rev-vdW-DF2 predicts that RhH(PF<sub>3</sub>)<sub>2</sub> on Rh(111) (remark: a bond is so stretched that an adsorbate may be little more than its pieces; a ligand is bound by another atom than usual) has a shortest rhodium-rhodium bond from adsorbate to surface of 2.61 Å, a shortest P-Rh distance (adsorbate P, surface Rh) of 2.12 Å, a shortest H-Rh distance (adsorbate H, surface Rh) of 1.80 Å, a d_Rh–P of the adsorbed species of 2.16 Å, a maximum F-P bond length within the adsorbate of 1.62 Å and a d_Rh–H of the adsorbed species of 1.66 Å.